Simulation summary

Calculations on a tungsten substitutional on hafnium (W_Hf) in HfO2 (#29) (1 out of 8) with LDA yield a total magnetic moment per cell of 2 μ_B and a maximum site-projected spin moment of 1.362 μ_B.
With r2SCAN, we obtain for ZnCu2Sr2O2S2(1 0 0) surface (#139) (4.0 Å slab) an ionization potential (IP) of 2.02 eV.
Calculations on Ti3TaWC5 (R3m) with HISS yield a density of electronic states g(E) within roughly 0.4 eV on either side of the Fermi level of 0.211 states/eV per atom.
With PET-OMat-S (machine-learned potential), we obtain for K2CsI2Br (#65) a maximum zone-centre vibrational frequency of the computational cell of 110.9 1/cm and an enthalpy of mixing ΔH_mix from the I4/mmm end members CsK2Br3 and CsK2I3 of 16.31 meV atom⁻¹.
With HSE06, we obtain for an arsenic substitutional on sulfur (As_S) (site 2 of 2) in AgYS2 (#19) (1 out of 16) a calculated largest gap near EF of 1.777 eV and a calculated HOMO-LUMO gap of 0.000 eV.
With r2SCAN+D3(BJ), we obtain for a sheet of Hf4ZrSTe9 (Cm) (2 layers) a cleaving energy of 0.36 J/m2.
Calculations on Ba3Hf3AsP5 (Cm) with r2SCAN+rVV10 yield a V/N of 24.6 Å³ per atom.
Calculations on Pb3S2Se (#71) with PBEsol (remark: without LO-TO splitting) yield an ω_max(Γ) of 203 1/cm.